DFT results

Cs$_{2}$H$_{2}$S in No. 15 was studied in DFT-r2SCAN, where its average nearest-neighbor distance at the 18-coordinate Cs site equals 3.729 Å.